Relaxed structures from a DFT study of interstitial H in amorphous Sn-Zn oxide (Sn:Zn = 1:2)

They can include metastable forms and reference structures, such as a clean host or a free molecule. Learned potentials proposed many of the starting structures, and made any amorphous part.

A periodic cell (O88Sn22Zn44), relaxed in r2SCAN:
154
Lattice="12.3566 0 0 0 12.3566 0 0 0 12.3566" pbc="T T T"
Zn 10.688 5.87 0.238
Zn 6.291 0.979 0.34
O 0.849 1.485 0.512
Zn 2.812 1.703 0.483
O 2.178 7.591 0.46
Zn 11.532 2.491 0.599
O 4.45 9.048 0.621
Zn 6.382 9.584 0.605
O 4.817 2.284 0.67
O 7.275 4.374 0.814
O 5.652 11.531 0.822
O 4.276 5.482 0.919
Zn 11.289 9.164 0.947
Sn 7.69 6.403 1.027
O 2.7 11.932 1.086
O 0.743 4.371 1.227
O 11.663 7.21 1.21
O 8.128 8.447 1.205
Sn 0.521 11.957 1.204
O 9.696 2.584 1.429
Zn 1.128 6.307 1.572
O 0.448 10.045 1.839
O 9.481 5.809 1.993
Zn 2.129 8.992 1.951
O 11.053 0.136 2.104
O 7.229 1.485 2.133
Sn 9.129 0.818 2.219
O 8.373 11.348 2.379
Zn 7.22 3.436 2.533
O 2.752 2.051 2.567
Zn 6.366 11.711 2.631
O 6.655 6.374 2.704
O 10.446 9.101 2.747
Zn 4.676 2.303 2.762
Zn 4.857 5.607 2.779
Zn 10.205 3.973 2.871
O 6.423 9.719 2.928
Sn 1.417 3.497 2.953
O 2.539 5.173 3.019
Sn 8.41 9.358 2.999
Sn 10.764 7.068 3.13
O 1.177 7.679 3.135
Sn 3.014 12.02 3.144
O 11.957 2.58 3.16
O 1.034 12.295 3.216
O 4.862 0.408 3.336
O 3.131 10.007 3.374
O 5.504 3.847 3.548
O 11.521 5.274 3.564
Zn 4.851 9 3.614
O 4.305 7.164 3.918
O 8.517 3.881 3.991
Zn 12.022 9.81 3.984
Sn 11.753 0.774 4.103
Zn 7.813 5.779 4.127
O 8.866 7.447 4.109
O 9.577 1.168 4.209
Sn 2.407 6.688 4.319
O 8.635 9.927 4.94
O 11.116 11.369 4.915
O 1.476 3.348 5.01
O 11.319 7.972 4.994
Zn 12.032 4.579 5.257
Zn 9.165 11.724 5.279
O 3.034 12.035 5.258
Zn 4.971 0.492 5.362
O 4.118 2.281 5.572
Sn 8.741 2.566 5.638
Sn 5.467 3.841 5.637
O 1.112 5.932 5.614
O 4.803 9.378 5.65
O 6.608 11.781 5.633
O 6.776 2.179 5.689
O 6.599 5.585 5.668
Zn 2.211 1.545 5.805
O 10.565 3.407 5.845
O 3.852 5.194 5.793
O 0.842 9.894 5.752
O 0.3 1.013 5.918
Sn 9.492 8.314 5.929
Sn 2.871 10.059 5.945
O 2.609 7.989 5.976
Zn 4.525 7.323 6.072
Zn 0.553 7.85 6.285
Zn 6.499 9.969 6.347
Sn 2.191 4.455 6.643
O 8.926 0.631 6.784
O 9.198 6.46 6.809
Zn 11.927 10.982 6.795
O 7.599 8.468 6.903
Zn 11.922 2.364 7.035
O 8.365 3.714 7.314
O 0.21 4.225 7.3
Zn 10.021 4.744 7.281
Sn 7.173 6.548 7.326
O 10.321 9.531 7.317
Sn 6.918 0.344 7.397
O 4.833 0.419 7.628
Zn 4.385 2.243 7.715
O 2.493 2.684 7.65
O 5.543 3.767 7.751
O 5.269 7.079 7.841
O 12.238 7.101 7.909
O 3.012 10.462 7.901
O 7.022 10.897 8.334
O 10.675 2.138 8.416
O 2.333 5.458 8.404
Zn 10.099 0.347 8.514
Zn 8.606 9.8 8.642
O 11.918 11.685 8.589
Zn 11.049 8.27 8.747
Zn 3.469 12.134 8.937
O 7.064 1.45 8.971
Sn 7.232 3.398 8.972
Sn 0.352 5.476 8.962
Zn 3.805 6.496 8.995
O 10.653 5.063 9.137
O 7.508 5.627 9.071
Zn 3.72 9.562 9.399
O 9.278 8.174 9.547
Zn 2.206 2.73 9.584
O 9.56 11.28 9.721
Zn 9.264 6.22 9.849
O 2.347 0.875 10.011
O 0.474 3.603 9.986
Sn 10.765 3.144 10.113
O 12.289 8.945 10.131
O 8.76 3.38 10.328
O 3.24 8.015 10.295
Sn 11.429 10.703 10.327
Zn 6.457 11.394 10.311
O 4.482 11.064 10.38
Zn 6.326 5.867 10.544
O 6.121 3.822 10.644
O 4.314 5.732 10.722
Zn 0.621 0.871 10.776
O 0.64 6.122 10.843
Zn 1.3 7.93 11.014
O 11.17 1.458 11.128
O 7.368 9.894 11.279
O 7.547 0.403 11.434
O 2.827 3.315 11.453
Zn 8.799 8.581 11.476
O 0.402 11.422 11.61
Zn 8.752 11.35 11.623
Zn 1.166 4.43 11.713
O 9.004 6.551 11.749
Sn 4.644 4.016 11.944
O 10.785 4.093 11.949
O 6.251 7.066 12.017
O 10.251 10.043 11.957
Sn 4.129 7.263 12.141
Zn 8.691 3.493 12.235
Zn 4.037 10.945 12.309
